[rev-vdW-DF2] MoWTe4 (space group #187), neutral vacant tungsten site (Va_W), vs. pure elements, 24 atoms/cell: energy of formation = 1.96 eV
[DFT-LDA] SbBN2 (space group P-3m1), neutral Sb vacancy, 32-atom cell, from the pure elements (remark: doubtful: it includes the strain energy of another functional's geometry): energy of formation = 1.26 eV
[DFT (PBE)] SnMg2S3 (space group #71), neutral vacant sulfur site (Va_S) (site 1 of 2), vs. pure elements, 30 atoms/cell (remark: doubtful: it includes the strain energy of another functional's geometry): energy of formation = 2.93 eV
[optB88-vdW] ReMo3S8 (space group #44), neutral vacant sulfur site (Va_S) (site 4 of 4), vs. pure elements, 24 atoms/cell (remark: doubtful: it includes the strain energy of another functional's geometry): energy of formation = 1.97 eV
[r2SCAN meta-GGA] TiZrN2 (space group #65), neutral vacant titanium site (Va_Ti) (site 2 of 2), vs. pure elements, 32 atoms/cell (remark: doubtful): energy of formation = 2.95 eV
[PET-OMAD-S (machine-learned potential)] SnGe4Si7 (space group #1), neutral vacant silicon site (Va_Si) (site 6 of 7), vs. pure elements, 24 atoms/cell: energy of formation = 1.59 eV
[SCAN] Al6Cu2Ru (space group #164), neutral vacant copper site (Va_Cu), vs. pure elements, 36 atoms/cell (remark: doubtful: it includes the strain energy of another functional's geometry): energy of formation = 1.36 eV
[RPBE] Ge5Si3 (space group #1), neutral vacant silicon site (Va_Si) (site 1 of 6), Si-rich limit, 32-atom supercell (remark: doubtful: it includes the strain energy of another functional's geometry): energy of formation = 1.91 eV
[PET-OMAD-S (machine-learned potential)] W2Ta2Ge3Si5 (space group #6), neutral antisite germanium on the silicon sublattice (Ge_Si) (site 4 of 5), vs. pure elements, 24 atoms/cell: energy of formation = 0.50 eV
[SevenNet-0 (machine-learned potential)] In6PAs5 (space group #21), neutral vacant arsenic site (Va_As) (site 3 of 3), vs. pure elements, 24 atoms/cell: energy of formation = 1.62 eV
[DFT (PBEsol)] Cd2SnO4 (cadmium orthostannate) (space group #55), neutral oxygen interstitial (O_i), vs. pure elements, 28 atoms/cell: energy of formation = 1.63 eV
[DFT-LDA] FeSi-type ruthenium monosilicide (space group #198), neutral vacant ruthenium site (Va_Ru), Ru-rich limit, 32-atom supercell: energy of formation = 1.48 eV
[DFT-LDA] Ge3Si (space group R3m), neutral Ge interstitial, 28-atom cell, Ge-rich (remark: doubtful: it includes the strain energy of another functional's geometry): energy of formation = 3.25 eV
[PET-OMat-S (machine-learned potential)] InSbSe3, neutral Sb-on-In antisite in a sheet, 20-atom cell, from the pure elements: energy of formation = 0.51 eV
[DFT (PBE)] CdPbSSe (space group R3m), neutral S-on-Pb antisite, 28-atom cell, from the pure elements (remark: doubtful: it includes the strain energy of another functional's geometry): energy of formation = 2.09 eV
[DFT (PBEsol)] FeOF (iron(III) oxyfluoride) (space group #31), neutral vacant fluorine site (Va_F), vs. pure elements, 24 atoms/cell: energy of formation = 3.85 eV
[AM05] Ga2InPAs2 (space group #44), neutral antisite gallium on the phosphorus sublattice (Ga_P), vs. pure elements, 30 atoms/cell (remark: doubtful: it includes the strain energy of another functional's geometry): energy of formation = 2.18 eV
[MACE-MPA-0 (machine-learned potential)] Ti4HfN5 (space group #166), neutral vacant nitrogen site (Va_N) (site 2 of 3), vs. pure elements, 40 atoms/cell: energy of formation = 3.02 eV
[DFT-LDA] SnSi3 (space group #187), neutral vacant silicon site (Va_Si) (next to 1 Si and 3 Sn), Si-rich limit, 32-atom supercell: energy of formation = 1.31 eV
[PET-OMat-S (machine-learned potential)] Al2Hf4CN (space group #164), neutral antisite carbon on the nitrogen sublattice (C_N), vs. pure elements, 32 atoms/cell: energy of formation = 1.23 eV
[MACE-MPA-0+D3(BJ) (machine-learned potential)] In4As3P (space group #215), neutral arsenic interstitial (As_i), vs. pure elements, 32 atoms/cell: energy of formation = 2.07 eV
[MACE-MPA-0 (machine-learned potential)] cubic double perovskite OsNaBa2O6, neutral vacant oxygen site (Va_O), vs. pure elements, 30 atoms/cell: energy of formation = 2.92 eV
[PW91] TiZrHf2O8 (space group #121), neutral antisite zirconium on the hafnium sublattice (Zr_Hf), vs. pure elements, 24 atoms/cell (remark: doubtful: it includes the strain energy of another functional's geometry): energy of formation = -0.02 eV
[MACE-MPA-0+D3(BJ) (machine-learned potential)] HfZrO4 (hafnium zirconate) (space group #59), neutral vacant oxygen site (Va_O) (site 3 of 4), vs. pure elements, 48 atoms/cell: energy of formation = 4.17 eV